Simulation summary

| crystal | space group | system | experiment | theory | formation enthalpy [eV/atom] |
|---|---|---|---|---|---|
| Cl₈Fe₃ | P2/m, monoclinic | - | - | r2SCAN+rVV10 | -1.1 |
| Hf₂N₄Ti | Imma, orthorhombic | - | - | DFT (r2SCAN) | -1.7 |
| BaO₄Rh₂ | P2₁/m, monoclinic | - | - | DFT (r2SCAN) | -1.6 |
| Ni₃YZn₂ | P6/mmm, hexagonal | no spin | - | DFT (r2SCAN) | -0.4 |
| Rb2HgCoF6 | Fm-3m | - | - | r2SCAN+U | -2.4 |
| Cl₅P | P6₃/mmc, hexagonal | - | Cl5P (P4/n): formation enthalpy -106 kcal/mol (relative to white phosphorus) | r2SCAN+D4 | -0.8 |
| Fe₄O₅ | Cmcm, orthorhombic | - | - | DFT (r2SCAN) | -1.5 |
| HfSiV | Pnma, orthorhombic | - | - | DFT (r2SCAN) | -0.8 |